Computed values

crystal & symmetry & system & theory & result \\
\hline
Ti2AuBe2 & P4/mbm & (211) surface & GGA-PBEsol & WF 4.24 eV \\
ThBi & Pm-3m & (211) surface & r²SCAN+rVV10 & E_surf 0.93 J/m2 \\